Computed values

gaseous TiH(NHMe)3 (name: hydridotris(methylamido)titanium) was studied in binary-encounter-Bethe (BEB) theory on Hartree-Fock orbitals with an ωB97M-V threshold (remark: not checked against measurements; Hartree-Fock's electronic state may differ from DFT's), where its total electron-impact ionization cross section at 10 eV equals 0.628 Å², its total electron-impact ionization cross section at 12 eV equals 1.72 Å², its total electron-impact ionization cross section at 15 eV equals 3.63 Å², its total electron-impact ionization cross section at 20 eV equals 7.83 Å², its total electron-impact ionization cross section at 30 eV equals 14.0 Å² and its total electron-impact ionization cross section at 50 eV equals 19.1 Å².
gaseous Ga(O)H (name: hydridooxogallium) was studied in binary-encounter-Bethe (BEB) theory on Hartree-Fock orbitals with an ωB97M-V threshold (remark: not checked against measurements), where its total electron-impact ionization cross section at 10 eV equals 0.00693 Å², its total electron-impact ionization cross section at 12 eV equals 0.385 Å², its total electron-impact ionization cross section at 15 eV equals 1.09 Å², its total electron-impact ionization cross section at 20 eV equals 2.23 Å², its total electron-impact ionization cross section at 30 eV equals 3.71 Å² and its total electron-impact ionization cross section at 50 eV equals 4.99 Å².
gaseous SnBr3 (name: tin tribromide) was studied in binary-encounter-Bethe (BEB) theory on Hartree-Fock orbitals with an ωB97M-V threshold (remark: not checked against measurements), where its total electron-impact ionization cross section at 10 eV equals 0.107 Å², its total electron-impact ionization cross section at 12 eV equals 0.514 Å², its total electron-impact ionization cross section at 15 eV equals 3.12 Å², its total electron-impact ionization cross section at 20 eV equals 7.23 Å², its total electron-impact ionization cross section at 30 eV equals 11.9 Å² and its total electron-impact ionization cross section at 50 eV equals 15.0 Å².
gaseous Si(tBu)F2 (name: (tert-butyl)difluorosilicon) was studied in binary-encounter-Bethe (BEB) theory on Hartree-Fock orbitals with an ωB97M-V threshold (remark: not checked against measurements), where its total electron-impact ionization cross section at 10 eV equals 0.207 Å², its total electron-impact ionization cross section at 12 eV equals 0.443 Å², its total electron-impact ionization cross section at 15 eV equals 1.22 Å², its total electron-impact ionization cross section at 20 eV equals 3.86 Å², its total electron-impact ionization cross section at 30 eV equals 8.63 Å² and its total electron-impact ionization cross section at 50 eV equals 13.0 Å².
gaseous W(O)Me2 (name: dimethyloxotungsten) was studied in binary-encounter-Bethe (BEB) theory on Hartree-Fock orbitals with an ωB97M-V threshold (remark: not checked against measurements; Hartree-Fock's electronic state may differ from DFT's; a ground state's spin is unsure), where its total electron-impact ionization cross section at 10 eV equals 0.280 Å², its total electron-impact ionization cross section at 12 eV equals 0.726 Å², its total electron-impact ionization cross section at 15 eV equals 1.79 Å², its total electron-impact ionization cross section at 20 eV equals 4.61 Å², its total electron-impact ionization cross section at 30 eV equals 8.43 Å² and its total electron-impact ionization cross section at 50 eV equals 11.5 Å².
Within binary-encounter-Bethe (BEB) theory on Hartree-Fock orbitals with an ωB97M-V threshold, gaseous InCl2(OH2) (name: aquadichloroindium) (remark: not checked against measurements) is found to have a total electron-impact ionization cross section at 10 eV of 0.169 Å², a total electron-impact ionization cross section at 12 eV of 0.414 Å², a total electron-impact ionization cross section at 15 eV of 2.06 Å², a total electron-impact ionization cross section at 20 eV of 4.83 Å², a total electron-impact ionization cross section at 30 eV of 8.42 Å² and a total electron-impact ionization cross section at 50 eV of 11.5 Å².
gaseous NiCpF (name: (cyclopentadienyl)fluoronickel) was studied in binary-encounter-Bethe (BEB) theory on Hartree-Fock orbitals with an ωB97M-V threshold (remark: not checked against measurements; its ionization threshold is unsure; Hartree-Fock's electronic state may differ from DFT's), where its total electron-impact ionization cross section at 10 eV equals 0.134 Å², its total electron-impact ionization cross section at 12 eV equals 0.701 Å², its total electron-impact ionization cross section at 15 eV equals 1.49 Å², its total electron-impact ionization cross section at 20 eV equals 3.82 Å², its total electron-impact ionization cross section at 30 eV equals 7.77 Å² and its total electron-impact ionization cross section at 50 eV equals 11.6 Å².
Within binary-encounter-Bethe (BEB) theory on Hartree-Fock orbitals with an ωB97M-V threshold, gaseous TeS2 (name: tellurium disulfide) (remark: not checked against measurements) is found to have a total electron-impact ionization cross section at 10 eV of 0.163 Å², a total electron-impact ionization cross section at 12 eV of 1.25 Å², a total electron-impact ionization cross section at 15 eV of 3.27 Å², a total electron-impact ionization cross section at 20 eV of 6.29 Å², a total electron-impact ionization cross section at 30 eV of 9.76 Å² and a total electron-impact ionization cross section at 50 eV of 11.9 Å².